Simulation summary

InAlSb₂ (space group R3m), under biaxial strain of +2% in the (0001) plane, other dimensions fixed by DFT-PBEsol (remark: doubtful: the gap is so narrow that the bands may be inverted) => hole effective mass (harmonic mean over directions) 0.043 m₀
Pr2HfN2S2 (space group I4/mmm) by MACE-MPA-0 (machine-learned potential) => ΔHf -1.8 eV per atom